When gaseous Mo(iPrCp)2H2⁻ (doublet, anion of: dihydridobis(isopropylcyclopentadienyl)molybdenum) is calculated with ωB97X-D3(BJ) (remark: the ion is at best metastable), the zero-point energy is 9.555 eV.
When gaseous BH(OiPr)⁺ (singlet, cation of: hydrido(isopropoxo)boron) is calculated with ωB97X-D3(BJ), the zero-point energy is 3.008 eV.
When gaseous AuI2⁺ (triplet, cation of: gold diiodide) is calculated with ωB97X-D3(BJ) (remark: a ground state's spin is unsure), the zero-point energy is 0.028 eV.
When gaseous SbCl2(NHMe)⁻ (doublet, anion of: dichloro(methylamido)antimony) is calculated with ωB97X-D3(BJ), the zero-point energy is 1.518 eV.
We ran ωB97X-D3(BJ) on gaseous AlCl2(StBu) (name: (tert-butanethiolato)dichloroaluminium) and found that its zero-point energy is 3.499 eV.
When gaseous GaMe2Br⁻ (doublet, anion of: bromodimethylgallium) is calculated with ωB97X-D3(BJ), the zero-point energy is 1.937 eV.
When gaseous SiH3(CH2Ph) (name: (benzyl)silane) is calculated with ωB97X-D3(BJ), the zero-point energy is 3.947 eV.
We ran ωB97X-D3(BJ) on gaseous YCl2(OMe)⁺ (doublet, cation of: dichloro(methoxo)yttrium) and found that its zero-point energy is 1.092 eV, its lowest harmonic wavenumber is 30 cm-1 and its highest harmonic wavenumber is 3120 cm-1.
We ran ωB97X-D3(BJ) on gaseous Ta(OMe) (name: methoxotantalum) and found that its zero-point energy is 1.129 eV, its lowest harmonic wavenumber is 100 cm-1 and its highest harmonic wavenumber is 3151 cm-1.
When gaseous ZnCl(OAc)⁻ (doublet, anion of: (acetato)chlorozinc) is calculated with ωB97X-D3(BJ), the zero-point energy is 1.402 eV.
When gaseous PdO(OH)⁻ (triplet, anion of: hydroxooxopalladium) is calculated with ωB97X-D3(BJ), the zero-point energy is 0.375 eV.
When gaseous W(SiMe3)F5⁺ (doublet, rearranged, cation of: pentafluoro(trimethylsilyl)tungsten) is calculated with ωB97X-D3(BJ), the zero-point energy is 3.381 eV.